With DFT (r2SCAN), we obtain for NaAgGaAlO4 in C2 an electron effective mass of 0.37 m_0.
Calculations on chalcopyrite magnesium silicon phosphide in I-42d, no. 122 (under uniaxial strain of +1% in the [100] direction) with rSCAN yield an onset energy of strong light absorption (abs. coeff. 10/μm) of 3.074 eV, a R at 589 nm of 27.40 %, a RI at 589 nm of 3.197, an extinction coefficient at 589 nm of 0.002, a RI at 193 nm of 1.814 and an extinction coefficient at 193 nm of 2.512.
Calculations on Cu3BrI2 in Imm2, no. 44 with GFN1-xTB (tight binding) yield an electron effective mass of 0.21 m_0.
Calculations on SrBiFeZrO6 in R3, no. 146 with LDA+U (remark: not the ground state) yield a largest on-site spin moment of 4.122 Bohr magnetons.
Calculations on MnPt4Li3 in Pmmm with DFT (PBEsol) yield an average DOS within approximately ±0.2 eV of the Fermi level of 0.499 states/eV per atom, a DOS spin polarization near EF of 16.25 %, a VRH shear modulus G of 54.80 GPa, a Hill Young's modulus EH of 143.5 GPa, a largest on-site spin moment of 3.650 Bohr magnetons and a ν (Hill average) of 0.310.
Calculations on La4NbAs2Te in P2/m, no. 10 with HSE12 (remark: doubtful: the run may have ended in a false, metastable or unconverged electronic or spin state) yield a lowest ω_opt(Γ) (< 0 if imaginary) of -103.4 1/cm.
With DFT (LDA), we obtain for C5H5Br3GaN in P21/c, no. 14 (remark: doubtful: it includes the strain energy of another functional's geometry) a formation energy from the elements of -0.38 eV/atom.
With EAM (force field), we obtain for Pd2Pb in P63/mmc, no. 194 a C11 of 61.25 GPa, a C12 of 178.2 GPa, a C13 of 60.10 GPa, a C33 of 174.0 GPa and a C44 of 4.12 GPa.